First-principles data

V4NiGa (Cmmm), (010) surface, 12.4 Å film / HSE06 hybrid DFT / DOS near E_F (about ±0.2 eV) 0.706 states/eV per atom
RuBiO4 (001) (P2_1/c, #14), 11.0 Å thin film / BEEF-vdW / DOS near E_F (about ±0.2 eV) 0.517 states/eV per atom
BaRhB (101) (P4/nmm, #129), 10.8 Å thin film / HSE06 hybrid DFT (remark: doubtful) / DOS near E_F (about ±0.2 eV) 0.490 states/eV per atom
Mg4Bi2N (100) (I4/mmm, #139), 10.9 Å thin film / MVS / DOS near E_F (about ±0.2 eV) 0.348 states/eV per atom
CoNi5Zn6 (Cmmm), (010) surface, 11.6 Å film / SOGGA / DOS near E_F (about ±0.2 eV) 0.511 states/eV per atom
Ti2MoSb (110) (P4/mmm, #123), 4.8 Å thin film / HISS / DOS near E_F (about ±0.2 eV) 0.652 states/eV per atom
Ni4CuSn (C2/m) / r2SCAN meta-GGA / DOS near E_F (about ±0.2 eV) 0.790 states/eV per atom
ZrCoSi3 (100) (Cmmm, #65), 7.6 Å thin film / HSE06 hybrid DFT / DOS near E_F (about ±0.2 eV) 0.446 states/eV per atom
NbCoP (Pnma), (010) surface, 3.6 Å film / HSE06 hybrid DFT / DOS near E_F (about ±0.2 eV) 0.343 states/eV per atom
PdAu3Sn6 (001) (P2_1/c, #14), 4.8 Å thin film / DFT (PBEsol) / DOS near E_F (about ±0.2 eV) 0.409 states/eV per atom
Ta4Rh (I4/m), (110) surface, 15.1 Å film / HSE06 hybrid DFT / DOS near E_F (about ±0.2 eV) 0.746 states/eV per atom
Nb4Au (001) (C2/m, #12), 16.2 Å thin film / DFT-LDA / DOS near E_F (about ±0.2 eV) 0.989 states/eV per atom